Simulation summary

We ran PBEsol ΔSCF on r2SCAN+rVV10 geometries on a surface Al atom (bonded to 3 O, and to Cl of the adsorbate; 0.4 Å above the adsorbate-free surface's top heavy atom) beside the adsorbed product of the step BCl3 → BCl2* + Cl* on clean α-Al2O3(0001) (areal coverage of 0.73 per square nanometer) (remark: its lab check passed, but had no case like this; its calibration, in a metal, may not carry over; the product may have lower forms) and found that its binding energy E_b of the aluminum 2p3/2 level with respect to the vacuum level of the surface without adsorbates (calibrated to one measured line) is 79.80 eV. We ran r2SCAN ΔSCF on r2SCAN+rVV10 geometries on a surface Al atom (bonded to 9 Al, and to O of the adsorbate; level with the adsorbate-free surface's top heavy atom; one of 2 alike) beside reacted Mo(CO)6 (split into C6MoO5 (on Al) and O (on Al)) on clean Al(111) surface (areal coverage of 0.91 per square nanometer) (remark: its lab check passed, but had no case like this; other products may be lower) and found that its Al 2p3/2 core-level binding energy (CLBE, Fermi-level reference, aligned to one measured peak) is 73.08 eV, its Al 2p3/2 chemical shift referenced to the substrate's own Al 2p3/2 line is 0.43 eV, its ΔBE_initial(Al 2p3/2) vs. substrate peak is 0.31 eV and its Al 2p3/2 core-level shift from the substrate line (final-state part only) is 0.12 eV. When a surface Al atom (bonded to 3 N, and to C of the adsorbate; level with the adsorbate-free surface's top heavy atom) beside intact adsorbed GaEt3 on bare AlN(10-10) surface (areal coverage of 1.08 per square nanometer) is calculated with PBEsol ΔSCF on r2SCAN+rVV10 geometries (remark: its lab check passed, but had no case like this; its calibration, in a metal, may not carry over; at best metastable, as a reacted form is lower), the binding energy E_b of the aluminum 2p3/2 level with respect to the vacuum level of the surface without adsorbates (calibrated to one measured line) is 78.02 eV. We ran r2SCAN ΔSCF on r2SCAN+rVV10 geometries on an Al atom (bonded to 3 N, and to 3 Mo of the surface) of intact adsorbed Al(NMe2)3 on clean Mo(110) surface (areal coverage of 0.89 per square nanometer) (remark: its lab check passed, but had no case like this; its calibration, in a metal, may not carry over) and found that its Al 2p3/2 core-level binding energy (CLBE, Fermi-level reference, aligned to one measured peak) is 73.43 eV. We ran r2SCAN ΔSCF on r2SCAN+rVV10 geometries on an Al atom (in C2H6Al; bonded to 2 C, and to Cl of the surface) of reacted AlMe3 (split into C2H6AlCl (with Cl from the slab, with no bond to the surface) and CH3 (on Si)) on α-cristobalite SiO2(101) with 4.9 Cl per nm² (coverage 0.61 per nm²) (remark: its lab check passed, but had no case like this; its calibration, in a metal, may not carry over; other products may be lower) and found that its binding energy E_b of the aluminum 2p3/2 level with respect to the vacuum level of the surface without adsorbates (calibrated to one measured line) is 79.37 eV. We ran HSE06 ΔSCF on r2SCAN+rVV10 geometries on an Al atom (bonded to C and 2 Cl, and to O of the surface) of intact adsorbed AlMeCl2 on OH/H-terminated Si(100)-(2×1) (one of each per dimer, all OH on the same side of the dimer row) (areal coverage of 0.85 per square nanometer) (remark: its lab check passed, but had no case like this; the surface is metastable, as it has a lower form; its calibration, in a metal, may not carry over) and found that its binding energy E_b of the aluminum 2p3/2 level with respect to the vacuum level of the surface without adsorbates (calibrated to one measured line) is 78.83 eV. We ran PBEsol ΔSCF on r2SCAN+rVV10 geometries on an Al atom (in C2H6Al; bonded to 2 C, and to 3 Rh of the surface) of the adsorbed product of the step AlMe3 → AlMe2* + Me* on clean Rh(111) surface (areal coverage of 1.01 per square nanometer) (remark: its lab check passed, but had no case like this; its calibration, in a metal, may not carry over; the product may have lower forms) and found that its Al 2p3/2 core-level binding energy (CLBE, Fermi-level reference, aligned to one measured peak) is 72.54 eV. We ran r2SCAN ΔSCF on r2SCAN+rVV10 geometries on an Al atom (in C4H10Al; bonded to 2 C, and to 2 O of the surface) of the adsorbed product of the step O-H* + AlEt3 → O-AlEt2* + C2H6 on hydroxylated (001) face of monoclinic-phase ZrO2 bearing 7.5 bridging OH groups per square nanometer (areal coverage of 0.93 per square nanometer) (remark: its lab check passed, but had no case like this; its calibration, in a metal, may not carry over; the product may have lower forms) and found that its binding energy E_b of the aluminum 2p3/2 level with respect to the vacuum level of the surface without adsorbates (calibrated to one measured line) is 77.34 eV. When an Al atom (in C2H6Al; bonded to 2 C, and to 2 O of the surface) of the adsorbed product of the step AlMe3 → AlMe2* + Me* on bare wurtzite ZnO(10-10) (coverage 0.75 per nm²) is calculated with HSE06 ΔSCF on r2SCAN+rVV10 geometries (remark: its lab check passed, but had no case like this; its calibration, in a metal, may not carry over; the product may have lower forms), the binding energy E_b of the aluminum 2p3/2 level with respect to the vacuum level of the surface without adsorbates (calibrated to one measured line) is 78.53 eV. We ran r2SCAN ΔSCF on r2SCAN+rVV10 geometries on an Al atom (bonded to 3 Cl, and to N of the surface) of intact adsorbed AlCl3 on TiN(111) slab capped by a complete layer of NH in place of the next N plane (areal coverage of 1.08 per square nanometer) (remark: its lab check passed, but had no case like this; an idealized termination; its calibration, in a metal, may not carry over; a bond of the surface opens) and found that its Al 2p3/2 core-level binding energy (CLBE, Fermi-level reference, aligned to one measured peak) is 74.58 eV.